Simulation summary

Ge₄Pb₅Si₇ (Pm, monoclinic)
functional: vdW-DF-C09
DOS near EF (about ±0.4 eV): 0.226 states/eV per atom

Ca₅Ga₂P₄ (Cmce, orthorhombic), pressurized to 4 GPa
functional: r2SCAN
DOS near EF (about ±0.4 eV): 0.162 states/eV per atom

SnSi6C3Ge4 (Cm), +1.5% uniaxial strain along [100], other dimensions held
functional: r2SCAN
DOS near EF (about ±0.4 eV): 0.162 states/eV per atom

Pt3CuNiAl3 (I4mm), +2% biaxial strain in the (100) plane, other dimensions held
functional: r2SCAN
DOS near EF (about ±0.4 eV): 0.438 states/eV per atom
strain energy: 11.94 meV/atom
mean in-plane stress σ∥ (positive = tensile): 6.573 GPa

Al₅Pd₃Ru₃Sn (Cmm2, orthorhombic)
functional: TASK
DOS near EF (about ±0.4 eV): 0.209 states/eV per atom

MgSiB4 (Immm)
functional: HSE06
DOS near EF (about ±0.4 eV): 0.124 states/eV per atom

ordered Sn₀.₇₅Si₀.₇₅Ge₀.₅C (P3m1, trigonal)
functional: rVV10
DOS near EF (about ±0.4 eV): 0.137 states/eV per atom

C₂H₆Te₆ (P2₁/c, monoclinic)
functional: MS1
DOS near EF (about ±0.4 eV): 0.198 states/eV per atom